crystal	space group	system	method	remark	result
Y3InS	No. 63	-	HSE	-	computed bandgap 0.00 eV
ZrNiSi	P63mc	-	SevenNet-l3i5 (machine-learned potential)	doubtful: it relaxed to a cell whose proportions differ from the given one's by over 8%	K0 143 GPa
Sr2Cu	I4/mcm	(101) surface, 7.7 Å film	HSE	-	work function φ 2.48 eV
Ba3Sc2ZrO9	P-3m1	-	MACE-MPA-0 (machine-learned potential)	-	E_form -3.08 eV per atom